First-principles data

Compound, Space group, System, Functional, Remark, Result
wurtzite AlN, P63mc, "interstitial W, neutral, 1e20 defects/cm³, averaged over directions", r2SCAN + T-matrix and Boltzmann transport, this method missed its lab check, relative lowering of the 300 K lattice thermal conductivity 77 %; additional thermal resistivity at 300 K 9.5 m K/kW
"RuCp2 adsorbed on fluorinated monoclinic HfO2(-111), with 18.3 F per nm²", -, associative (non-dissociative) adsorption at 0.76 nm⁻², rev-vdW-DF2//r2SCAN+rVV10, "not checked against measurements; the surface is metastable, as it has a lower form", adsorption energy (negative if bound) -0.45 eV
OH-terminated amorphous SiO2 (4.1 OH nm⁻²), -, "band of the rock of CH3 bonded to Si (mixed with the antisymmetric Si-C stretch of CH3 bonded to Si; the 2nd highest in wavenumber of 3 such; 2 modes per cell) at the reacting site after the step O-H* + SiMe3Cl → O-SiMe3* + HCl, in-plane cell area of 1.5 nm²", r2SCAN+rVV10, "such values missed their lab check in r2SCAN+rVV10; one small patch, and a learned potential made the glass; the product may have lower forms", harmonic wave number of the lowest-energy mode in the band 761 cm^-1; harmonic wavenumber of the highest mode in the band 769 cm^-1
Ni grown pseudomorphically on Al(111), -, 3 ML coverage, r2SCAN+rVV10, -, "workfunction 4.24 eV; shortest interfacial bond length to substrate Al 2.42 Å; surface-layer spin moment per atom, magnitude, from Hirshfeld analysis 0.91 μ_B; top-layer ε_d relative to E_F -1.52 eV"
gaseous InMe2(NH3), -, name: amminedimethylindium, ωB97X-D3(BJ), -, In(center)–C(ligand) distance 2.188 Å; In–N interatomic distance 2.463 Å; θ(C–In–C) 118 deg; C–In–N interatomic angle 93 deg
a-InGaZnO (In:Ga:Zn = 3:1:2), -, "O atom (bonded to 1 In and 2 Ga; 2.74 Å from the defect) at an O vacancy holding two H (charge +2; as one H on metal and a hydroxyl; the missing O was bonded to 2 In and 1 Ga; nearest metals Ga at 1.8 Å, In at 2.2 Å, In at 2.4 Å, Ga at 3.4 Å and Zn at 3.5 Å)", r2SCAN, such values missed their lab check; a learned potential made the glass, electric quadrupole coupling constant C_Q of the O-17 nucleus 4.43 MHz; asymmetry η_Q of the quadrupole coupling tensor 0.25
isolated ZnO(11-20) slab of 10 cation planes built from the P6_3mc wurtzite phase, -, 29 Å² surface cell with 1 O chemisorbed on each side of the slab in a peroxide configuration, r2SCAN+rVV10, not checked against measurements, "interlayer relaxation between cation layers 1 and 2 relative to the bulk (numbered from the surface, averaged over both faces) -2.1 %; interlayer relaxation between cation layers 2 and 3 relative to the bulk (numbered from the surface, averaged over both faces) 1.4 %; interlayer relaxation between cation layers 3 and 4 relative to the bulk (numbered from the surface, averaged over both faces) -1.1 %; interlayer relaxation between cation layers 4 and 5 relative to the bulk (numbered from the surface, averaged over both faces) 0.5 %; interlayer relaxation between cation layers 5 and 6 relative to the bulk (numbered from the surface, averaged over both faces) -0.7 %"
SiHBr3* on tetragonal MoSi2(110) (Mo/Si termination), -, -, rev-vdW-DF2, this method missed its lab check on binding energies, "adsorption Gibbs free energy ΔG_ads(T, p) at T = 200 °C and p = 10 Pa, harmonic approximation -1.10 eV; adsorption Gibbs free energy ΔG_ads(T, p) at T = 300 °C and p = 10 Pa, harmonic approximation -0.84 eV; adsorption Gibbs free energy ΔG_ads(T, p) at T = 400 °C and p = 10 Pa, harmonic approximation -0.58 eV"